KYHf2O6 in P4/mmm by WC (remark: doubtful: it includes the strain energy of another functional's geometry) => formation energy -3.3 eV/atom
K3As5O9 in #157 by DFT (PBE) => calculated energy gap 3.0 eV